Computed values

Formula; Symmetry; System; Theory; Remark; Result
ordered BaHf0.5Ti0.5O3; P4/mmm, #123; at a pressure of 8 GPa; vdW-DF; doubtful; directional harmonic mean hole mass ⟨1/mh*⟩⁻¹ 1.294 mₑ
ZnSiO3; Imm2, #44; under biaxial strain of +1% in the (010) plane; DFT-PBEsol; -; "directional harmonic mean hole mass ⟨1/mh*⟩⁻¹ 0.958 mₑ; total energy per atom referenced to zero strain 2.627 meV per atom; average in-plane stress (tensile positive) 5.095 GPa"
NiPtF6; R-3; +0.75% biaxial strain in the (0001) plane; DFT (LDA); doubtful; directional harmonic mean hole mass ⟨1/mh*⟩⁻¹ 4.638 mₑ
ordered SnS0.5Se0.25Te0.25; Pm, #6; -; optB88-vdW; -; "directional harmonic mean hole mass ⟨1/mh*⟩⁻¹ 0.855 mₑ; GH 13.37 GPa; E_VRH 33.80 GPa; Poisson's ratio (Voigt–Reuss–Hill average) 0.264"
ordered Mg2Ge0.5Si0.5O4; P3m1, #156; +1.6% [0001] uniaxial strain, lateral dimensions fixed; GLLB-SC; -; directional harmonic mean hole mass ⟨1/mh*⟩⁻¹ 5.511 mₑ
KAlSiO4; P31c, #159; under biaxial strain of -2% in the (0001) plane; DFT-PBEsol; -; "directional harmonic mean hole mass ⟨1/mh*⟩⁻¹ 1.853 mₑ; total energy per atom referenced to zero strain 4.827 meV per atom; average in-plane stress (tensile positive) -2.507 GPa"
defect chalcopyrite CdGa2Se4; -; -; DFT (LDA); -; directional harmonic mean hole mass ⟨1/mh*⟩⁻¹ 0.246 mₑ
LuInTa2O8; P2; -1.5% biaxial strain in the (001) plane; DFT (LDA); -; "directional harmonic mean hole mass ⟨1/mh*⟩⁻¹ 1.418 mₑ; total energy per atom referenced to zero strain 4.818 meV per atom; average in-plane stress (tensile positive) -4.418 GPa"